Calculated properties

Q: What does r2SCAN+rVV10 give for tetragonal AgIn₃Te₄ in P4̄m2, #115?
A: The hole mass (in the ab plane) is 0.67 m_e and the hole mass (along c) is 0.28 m_e.

Task: estimate the r2SCAN result for Ba2Y3Si2O8F5 in Pba2.
Answer: hole mass (along b) 4.0 m_e and hole mass (along a) 7.0 m_e

Q: What does r2SCAN+rVV10 give for monoclinic C₁₃H₁₈BF₄NO₂ in P2₁, #4?
A: The hole mass (along b) is 5.5 m_e and the hole mass (along a) is 9.3 m_e.

Q: What does r2SCAN+rVV10 give for CsRbSe5 in Cm?
A: The hole mass (along b) is 0.39 m_e, the hole mass (at 9° from c) is 0.54 m_e and the hole mass (at 9° from the normal to the bc plane) is 1.7 m_e.

Q: What does r2SCAN+rVV10 give for tetragonal LaPmO₂Br₂ in P4mm, #99?
A: The hole mass (in the ab plane) is 1.6 m_e and the hole mass (along c) is 1.3 m_e.

Task: estimate the r2SCAN+U+rVV10 result for In2GaCrCl6 in R-3.
Answer: hole mass (in the ab plane) 2.8 m_e and hole mass (along c) 1.2 m_e

Task: estimate the r2SCAN+U result for TiTa2O6 in P42/mnm.
Answer: hole mass (in the ab plane) 7.3 m_e and hole mass (along c) 10 m_e

Q: What does r2SCAN give for tetragonal MnTh₂N₄ in I4/mmm, #139?
A: The hole mass (in the ab plane) is 2.9 m_e and the hole mass (along c) is 0.19 m_e.

Q: What does r2SCAN give for orthorhombic Gd₂PuO₆ in Immm, #71?
A: The hole mass (along a) is 1.2 m_e, the hole mass (along b) is 2.1 m_e and the hole mass (along c) is 2.4 m_e.

Task: estimate the r2SCAN result for Rb2HfW3O12 in R-3m.
Answer: hole mass (in the ab plane) 3.8 m_e and hole mass (along c) 1.5 m_e

Task: estimate the r2SCAN result for orthorhombic ZnInAlO₄ in Cmcm, #63.
Answer: hole mass (along a) 0.86 m_e, hole mass (along c) 3.6 m_e and hole mass (along b) 6.5 m_e

Q: What does r2SCAN+U give for monoclinic Mg₂MnNb₂O₈ in C2/c, #15?
A: The hole mass (along c) is 8.1 m_e and the hole mass (along b) is 37 m_e.